1. AlPdZn2 in P4/mmm, no. 123: r²SCAN bandwidth of hyperbolic dispersion 0.00 eV, mean imaginary part of the interband dielectric function from 800 to 2500 nm 17